Task: estimate the DFT-r2SCAN result for Cl at the (202̄1)[12̄10] symmetric tilt grain boundary of hcp Ru (1 solute atom per 0.72 nm²) (remark: not checked against measurements; the host has moments that may be an artifact).
Answer: free-surface segregation energy from a substitutional site in bulk Ru (negative if bound) (solute left where the cleavage finds it) -5.56 eV

Task: estimate the DFT-r2SCAN result for P solute at the coincidence interface between Ru(0001) and Ti(0001) (1 solute per 1.01 nm², 16:13 surface unit cell match, twist angle 13.9°, Ti strain 2.2% and 2.2%) (remark: not checked against measurements; an idealized interface, with no sites tried inside the Ti; a lower structure may exist; the conductor would break within itself first).
Answer: free-surface segregation energy from a substitutional site in bulk Ru (negative if bound) (solute on the Ru fracture surface) -2.71 eV